Simulation summary

Cs3Ga4Al5 (I-4m2)
functional: r²SCAN shifted to the HSE06 gap
n_o(589 nm): 4.45
n_c(589 nm): 6.37

C10H12Cl2CuN4O2 (P-1)
functional: r²SCAN+rVV10 shifted to the HSE06 gap
n (λ = 589 nm, E at 18° to a): 1.63
index of refraction at 589 nm along a principal axis tilted 41° from b: 1.85
refractive index n for 589 nm light polarised at 42° to the c axis: 1.93

Yb(CO3)(OH) (No. 19)
functional: r²SCAN shifted to the HSE06 gap
refractive index along the a axis at 589 nm: 1.75
refractive index at 589 nm for light polarized along b: 1.71
n_c(589 nm): 1.74

PaGa2InCl8 (No. 10)
functional: r²SCAN+rVV10 shifted to the HSE06 gap
refractive index n for 589 nm light polarised at 27° to the c axis: 1.97
n (λ = 589 nm, E at 46° to a): 2.13
refractive index at 589 nm for light polarized along b: 2.19

MgSrSi (No. 62)
functional: r²SCAN shifted to the HSE06 gap
refractive index along the a axis at 589 nm: 4.26
refractive index at 589 nm for light polarized along b: 4.29
n_c(589 nm): 4.65

Ge2SiAs3 (No. 12)
functional: r²SCAN+rVV10 shifted to the HSE06 gap
n (λ = 589 nm, E at 5° to a): 3.85
refractive index at 589 nm for light polarized along b: 4.03
refractive index at 589 nm approximately along c*: 4.21

BaAgSeBr (R-3m)
functional: r²SCAN+rVV10 shifted to the HSE06 gap
n_o(589 nm): 2.41
n_c(589 nm): 2.29

SnAl2BaS6 (No. 15)
functional: r²SCAN+rVV10 shifted to the HSE06 gap
n (λ = 589 nm, E at 45° to a): 2.61
refractive index at 589 nm for light polarized along b: 2.62
refractive index n for 589 nm light polarised at 28° to the c axis: 2.81